| Formula | Symmetry | Functional | Result |
|---|---|---|---|
| Y2ScIn | P4/mmm | r²SCAN | average partial charge on yttrium by Bader partitioning 0.94 e; average partial charge on scandium by Bader partitioning 0.46 e; average partial charge on indium by Bader partitioning -2.33 e |
| Pt5Zn2Si | Pbam | r²SCAN | average partial charge on platinum by Bader partitioning -0.59 e; average partial charge on zinc by Bader partitioning 0.76 e; average partial charge on silicon by Bader partitioning 1.46 e |
| Ti6NiIn2 | #189 | r²SCAN | average partial charge on titanium by Bader partitioning 0.91 e; average partial charge on nickel by Bader partitioning -2.30 e; average partial charge on indium by Bader partitioning -1.56 e |
| Sr6Ga5N | #167 | r²SCAN | average partial charge on strontium by Bader partitioning 1.29 e; average partial charge on gallium by Bader partitioning -1.14 e; average partial charge on nitrogen by Bader partitioning -2.03 e |
| Ni3AuGe6 | R-3m | r²SCAN | average partial charge on nickel by Bader partitioning -0.29 e; average partial charge on gold by Bader partitioning -0.49 e; average partial charge on germanium by Bader partitioning 0.23 e |
| C12H10Cl2N2Zn | #2 | r2SCAN+rVV10 | average partial charge on nitrogen by Bader partitioning -1.36 e; average partial charge on hydrogen by Bader partitioning 0.09 e; average partial charge on zinc by Bader partitioning 1.20 e; average partial charge on carbon by Bader partitioning 0.17 e; average partial charge on chlorine by Bader partitioning -0.69 e |
| ScAlCO | #186 | r²SCAN | average partial charge on scandium by Bader partitioning 1.93 e; average partial charge on aluminum by Bader partitioning 2.41 e; average partial charge on carbon by Bader partitioning -2.77 e; average partial charge on oxygen by Bader partitioning -1.57 e |
| LaPd5Sn | P4/mmm | r²SCAN | average partial charge on lanthanum by Bader partitioning 1.48 e; average partial charge on palladium by Bader partitioning -0.45 e; average partial charge on tin by Bader partitioning 0.75 e |